Simulation summary

With DFT-PBEsol, we obtain for SiGeC2 (space group P-4m2) (remark: doubtful: two programs disagree under PBEsol) a Tr(κ_L)/3 at 300 K with zero isotopic mass variance of 348.1 W m-1 K-1.
With DFT (r2SCAN), we obtain for zinc-blende ZnS a Tr(κ_L)/3 at 300 K with zero isotopic mass variance of 40.37 W m-1 K-1.